DFT results

- triclinic C6H8O4 (P1), P = 3 GPa: r2SCAN+D3(BJ) (remark: doubtful: the cell's symmetry or starting geometry may have kept it from a lower structure) theoretical min. direct gap 3.616 eV